DFT results

SiO2(101) (α-cristobalite, single SiOH: 4.9 nm⁻²), surface O atom (bonded to H and Si, and to Fe of the adsorbate; donating an H bond to O; 0.3 Å below the adsorbate-free surface's top heavy atom) beside the adsorbed product of the step Fe(CO)5 → Fe(CO)4* + CO, adsorbed at an areal density of 0.61/nm²; r²SCAN+rVV10 (remark: the product may have lower forms); d_O-H: 0.97 Å; d_O-Si: 1.65 Å; d(O–Fe_ads): 2.13 Å; length of the hydrogen bond donated to oxygen, measured between H and the acceptor: 2.26 Å
bare (111)-oriented palladium surface, O atom (bonded to H and C, and to Pd of the surface) of intact adsorbed MeOH, adsorbed at an areal density of 0.95/nm²; r²SCAN+rVV10; d_O-H: 0.97 Å; d_O-C: 1.44 Å; oxygen–palladium bond distance to the surface: 2.28 Å; height h above the top non-H atom of the adsorbate-free slab: 2.3 Å
β-Si3N4(0001) with 6.0 NH2 and 6.0 NH per nm², O atom (in a molecule with no bond to the surface; bonded to H and C; donating an H bond to O) of intact adsorbed 2,2,6,6-tetramethyl-3,5-heptanedione (enol), coverage 0.67 per nm²; r²SCAN+rVV10; d_O-H: 1.03 Å; d_O-C: 1.32 Å; length of the hydrogen bond donated to oxygen, measured between H and the acceptor: 1.48 Å; height h above the top non-H atom of the adsorbate-free slab: 3.1 Å
Si(110) with a full monolayer of H, one bound to each top Si atom, O atom (in CH3O2; bonded to H and C) of reacted HCOOH (turned into CH3O2 (with H from the slab, on Si)), adsorbed at an areal density of 0.80/nm²; r²SCAN+rVV10 (remark: other products may be lower); d_O-H: 0.96 Å; d_O-C: 1.40 Å; height h above the top non-H atom of the adsorbate-free slab: 2.8 Å